Simulation summary

compound; system; method; remark; lower bound on log10 of the ratio of uptake rates, Mo(110) to SiOCH, at 400 °C; lower bound on log10 of the ratio of uptake rates, Mo(110) to SiOCH, at 550 °C; upper end of the range of log10(rate on Mo(110) / rate on SiOCH) for uptake at 400 °C; upper end of the range of log10(rate on Mo(110) / rate on SiOCH) for uptake at 550 °C
bare Mo(110) versus methylated amorphous SiO2 (a model of SiOCH), with 2.8 Si-CH3 and 1.4 OH per nm²; "initial uptake of MoCl5 after the inhibitor acetylacetone (enol) (100 Pa; a full layer wherever it stays), precursor at 10 Pa"; transition-state theory on r2SCAN+rVV10 (no better than guessing on published processes); "this method missed its lab check on sticking probabilities; first steps on ideal surfaces, not a film's selectivity; one patch of a glass that a learned potential made; the limits are for a further step that takes 1 s or no time; the slab may have a lower form; this approach missed its lab check on selectivity; uptake on Mo(110) is rough"; -2.8; -4.7; 3.7; 3.3